DFT results

Calculations on Na2HgGeO4 [I-4] with DFT (r2SCAN) yield a mass density of 5.37 g/cm3, a decomposition energy (negative if stable) of 46 meV atom⁻¹ and a cohesive energy per atom of 3.75 eV per atom.

Calculations on Ta2InSe4 [P-6m2, hexagonal] (start: PBEsol) with G0W0 from PBEsol yield a τ_e at 2 eV (G₀W₀, PBEsol starting point) of 6.5 fs, a PBEsol+G₀W₀ inelastic mean free path (IMFP) of 2 eV electrons of 2.7 nm, a hole lifetime at 2 eV (G0W0 on PBEsol) of 4.3 fs, a hole λ_inel (2 eV, G₀W₀ on PBEsol) of 1.25 nm and a PBEsol+G₀W₀ inelastic mean free path (IMFP) of 5 eV electrons of 0.7 nm.

With DFT (r2SCAN), we obtain for CuEr2RbS4 [Cmcm, orthorhombic] a r2SCAN-BTE κ_l ∥ a at 300 K of 4.95 W/(m K), a κ_ph(300 K) parallel to b from the Peierls–Boltzmann equation at the r²SCAN level of 2.49 W/(m K), a c-axis lattice thermal conductivity at 300 K from the Boltzmann transport equation with r2SCAN of 2.67 W/(m K), a Λ_50 at 300 K (phonon BTE, r2SCAN) of 38.6 nm, a direction-averaged phonon thermal conductivity of the isotopically pure crystal at 300 K from the Boltzmann transport equation with r2SCAN of 3.41 W/(m K) and a 4ph scattering rate Γ_4ph normalised by the total rate for heat-carrying modes at 300 K (BTE with r2SCAN force constants) of 11.7 %.

With DFT (r2SCAN), we obtain for Hg3Sr [P6_3/mmc, hexagonal] a mass density of 10.52 g/cm3, a decomposition energy (negative if stable) of -14 meV atom⁻¹, a cohesive energy per atom of 1.26 eV per atom and a total DOS at the Fermi energy of 0.51 per eV per atom.

Calculations on Al2CoHf [Cmcm, orthorhombic] with DFT (r2SCAN) yield a total magnetic moment per atom of 0.00 μB/atom.

With DFT (PBEsol), we obtain for Co8Ge [I4/mmm, tetragonal] a maximum magnetic moment on an individual atom of 1.46 μ_B, a saturation magnetic polarisation J_s of 1.36 T, a magnitude of the spin polarisation of the Fermi-level density of states of 57 % and a ferromagnetic stabilization energy relative to the lowest competing magnetic order of 87 meV per magnetic atom.

With derived from displacements and Berry phases for the dielectric response (r2SCAN+U), we obtain for alpha-CoV2O6 [C2/m] a wavenumber of the lowest infrared-active vibration of 163 cm^-1.

With Boltzmann equation in r2SCAN+rVV10, we obtain for AlZn2AgTe4 [I-42m, tetragonal] a relative coherence contribution to the lattice thermal conductivity at 300 K (BTE, r2SCAN) of 1.99 %, a κ_ph anisotropy ratio (max/min, 300 K, r2SCAN-BTE) of 1.15, a smallest eigenvalue of the κ_L tensor at 300 K (r2SCAN-BTE) of 4.08 W/(m K), a mean ratio of phonon line width to phonon frequency at 300 K (DFT-BTE, r2SCAN) of 1.36 % and an average lattice thermal conductivity at 300 K (r2SCAN+rVV10) of 4.5 W/(m K).

Calculations on the (103) surface of RbZn4P3 [P4/mmm] with r2SCAN+rVV10 yield a specific surface energy of 0.54 J m⁻².

With r2SCAN+rVV10, we obtain for Sn2Ba3 [I4/mmm, tetragonal] a cell volume per atom of 42.2 Å³ per atom.

Calculations on Hf4S [P2/c, monoclinic] with DFT (r2SCAN) yield a modulus of rigidity of 65 GPa and an elastic modulus (E) of 165 GPa.

With r2SCAN with independent particles and HSE06's gap, at 589 nm, we obtain for β-gallium sesquioxide a refractive-index anisotropy Δn at 589 nm (when below the direct energy gap) of 0.022 and a real part of the refractive index at 589 nm (provided the direct gap exceeds the photon energy) of 1.89.